We ran r²SCAN on trigonal V<sub>3</sub>S<sub>2</sub>Se<sub>4</sub> (space group P-3m1, no. 164) (in the unit cell of Sn<sub>3</sub>S<sub>2</sub>Se<sub>4</sub>) and found that its density of states within about 0.2 eV of the Fermi energy is 0.778 states/eV per atom, its spin polarization ratio near the Fermi energy is 84.07 % and its largest local spin magnetic moment μ<sub>spin</sub> is 1.582 μB.
We ran PBEsol on ScHfPtZn (space group P4mm) (remark: doubtful) and found that its density of states within about 0.2 eV of the Fermi energy is 0.522 states/eV per atom and its mean Fermi velocity ⟨v<sub>F</sub>⟩ is 3.819 10⁵ m/s.
When tetragonal Pt<sub>2</sub>Si ((100) in-plane biaxial strain of +2.4%) is calculated with AM05, the density of states within about 0.2 eV of the Fermi energy is 0.247 states/eV per atom, the mean Fermi velocity ⟨v<sub>F</sub>⟩ is 10.87 10⁵ m/s, the E<sub>strain</sub> is 12.54 meV atom⁻¹ and the mean in-plane stress (negative in compression) is 4.857 GPa.
We ran HSE06 on trigonal Ni<sub>2</sub>Ga<sub>2</sub>Al (space group P-3m1, no. 164) and found that its density of states within about 0.2 eV of the Fermi energy is 0.218 states/eV per atom.
When tetragonal CaAg<sub>2</sub>Sn (space group P4/mmm, no. 123) is calculated with r2SCAN+SOC, the density of states within about 0.2 eV of the Fermi energy is 0.406 states/eV per atom.
When orthorhombic TiPt<sub>4</sub>Al (space group Cmmm, no. 65) is calculated with MVS, the density of states within about 0.2 eV of the Fermi energy is 0.444 states/eV per atom.
When Au2CuSbSe4 (space group I-42m) (at 1 GPa) is calculated with PBEsol, the density of states within about 0.2 eV of the Fermi energy is 0.453 states/eV per atom.
We ran PBEsol+SOC on monoclinic CsVSe<sub>2</sub> (space group C2/c, no. 15) and found that its density of states within about 0.2 eV of the Fermi energy is 0.636 states/eV per atom, its largest local spin magnetic moment μ<sub>spin</sub> is 0.718 μB and its largest absolute orbital contribution to an atom's magnetic moment is 0.004 μB.
We ran r2SCAN+D3(BJ)-ATM on tetragonal HfPd<sub>6</sub>Zn (space group P4/mmm, no. 123) ((001) in-plane biaxial strain of -0.75%) and found that its density of states within about 0.2 eV of the Fermi energy is 0.713 states/eV per atom, its E<sub>strain</sub> is 0.779 meV atom⁻¹ and its mean in-plane stress (negative in compression) is -1.173 GPa.
We ran optB86b-vdW on Hf2TiRuN4 (hafnium titanium ruthenium nitride) (space group P2/m, no. 10) and found that its density of states within about 0.2 eV of the Fermi energy is 0.708 states/eV per atom.
When rhombohedral InCrO<sub>2</sub> (space group R-3m, no. 166) ((11-20) in-plane biaxial strain of +1%) is calculated with optB88-vdW, the density of states within about 0.2 eV of the Fermi energy is 0.267 states/eV per atom, the mean Fermi velocity ⟨v<sub>F</sub>⟩ is 2.206 10⁵ m/s and the largest local spin magnetic moment μ<sub>spin</sub> is 2.811 μB.
When trigonal ScPd<sub>2</sub>Zn<sub>2</sub> (space group P-3m1, no. 164) is calculated with SCAN+rVV10 (remark: doubtful: the cell isn't fully relaxed), the density of states within about 0.2 eV of the Fermi energy is 0.468 states/eV per atom.
We ran HSE06 on rhombohedral SrNiSi<sub>2</sub> (space group R3m, no. 160) and found that its density of states within about 0.2 eV of the Fermi energy is 0.215 states/eV per atom and its mean Fermi velocity ⟨v<sub>F</sub>⟩ is 6.175 10⁵ m/s.
When C54 TiGe<sub>2</sub> is calculated with PBEsol, the density of states within about 0.2 eV of the Fermi energy is 0.360 states/eV per atom, the free-carrier plasma energy averaged over all directions is 4.888 eV and the orientation-averaged ρλ product is 14.09 10⁻¹⁶ Ω m².
When tetragonal IrSn<sub>2</sub> (space group I4/mcm, no. 140) is calculated with AM05, the density of states within about 0.2 eV of the Fermi energy is 0.374 states/eV per atom.
We ran rSCAN on tetragonal IrCuGa<sub>4</sub> (space group I422, no. 97) and found that its density of states within about 0.2 eV of the Fermi energy is 0.414 states/eV per atom.
We ran MS-B86bl on orthorhombic Zr<sub>2</sub>Nb<sub>2</sub>CN<sub>3</sub> (space group Cmmm, no. 65) and found that its density of states within about 0.2 eV of the Fermi energy is 0.344 states/eV per atom.
When orthorhombic Mo<sub>5</sub>Sn (space group Cmmm, no. 65) (in the unit cell of Ta<sub>5</sub>Sn) is calculated with r2SCAN+D3(BJ), the density of states within about 0.2 eV of the Fermi energy is 1.002 states/eV per atom.
We ran r²SCAN on YAuC2 (space group Amm2) and found that its density of states within about 0.2 eV of the Fermi energy is 0.218 states/eV per atom, its mean Fermi velocity ⟨v<sub>F</sub>⟩ is 5.188 10⁵ m/s, its free-carrier plasma energy averaged over all directions is 3.443 eV and its orientation-averaged ρλ product is 24.41 10⁻¹⁶ Ω m².
We ran TPSS on MoGeO2 (space group C2/m) (-3% biaxial strain in the (010) plane) and found that its density of states within about 0.2 eV of the Fermi energy is 0.341 states/eV per atom and its mean Fermi velocity ⟨v<sub>F</sub>⟩ is 6.153 10⁵ m/s.
We ran AM05 on tetragonal Al<sub>5</sub>N<sub>4</sub>P (space group I-4m2, no. 119) and found that its density of states within about 0.2 eV of the Fermi energy is 0.072 states/eV per atom.
We ran r²SCAN on hexagonal ScCu<sub>2</sub>Al<sub>3</sub> (space group P6/mmm, no. 191) and found that its density of states within about 0.2 eV of the Fermi energy is 0.263 states/eV per atom.
When SrMg5 (space group F-43m) is calculated with r²SCAN, the density of states within about 0.2 eV of the Fermi energy is 0.497 states/eV per atom, the free-carrier plasma energy averaged over all directions is 4.994 eV and the orientation-averaged ρλ product is 15.50 10⁻¹⁶ Ω m².
We ran AM05 on Zr2AgAl (space group I4/mmm) (on the lattice of Zr2ZnAl) and found that its density of states within about 0.2 eV of the Fermi energy is 0.843 states/eV per atom and its mean Fermi velocity ⟨v<sub>F</sub>⟩ is 4.314 10⁵ m/s.